| formula | space group | theory | remark | energy of formation [eV/atom] |
|---|---|---|---|---|
| HgPt₂Fe | P4/mmm, #123 | SOGGA | - | -0.12 |
| MgCu2O3 | Pmmn | TM | doubtful: it includes the strain energy of another functional's geometry | -1.31 |
| GaAl₃N₂As₂ | Amm2, #38 | r2SCAN meta-GGA | - | -0.59 |
| ordered Sn₀.₅Ge₀.₁₂₅Si₀.₃₇₅ | R3m, #160 | HSE06 hybrid DFT | - | 0.21 |
| Al₃Ag₂Sr | P6/mmm, #191 | LAK | - | -0.21 |
| BaZnS2 | R-3m | HSE06 hybrid DFT | - | -1.43 |
| Pb₅SSe₂Te₂ | I4mm, #107 | r2SCAN+SOC | - | -0.48 |
| HfSi₄C₅ | P3m1, #156 | optB88-vdW | - | -0.19 |
| ZnCdBr4 | P2221 | OFR2 | doubtful: it includes the strain energy of another functional's geometry | -1.07 |
| PbCdP₂ | I4̄2d, #122 | DFT (PBEsol) | - | 0.11 |
| B3N2P | P3m1 | DFT (PBEsol) | - | -0.55 |
| Mg₂HgSSe₂ | P3m1, #156 | DFT (PBEsol) | - | -0.92 |
| RbNCO | R3m | DFT (PBEsol) | - | -1.01 |
| Nb₂Ta₂CN | P3m1, #156 | HSE06 hybrid DFT | - | -0.84 |
| GaAlMgO₄ | Cmc2₁, #36 | DFT (PBEsol) | - | -2.53 |
| Au₄W | R3̄m, #166 | r2SCAN-L | - | 0.21 |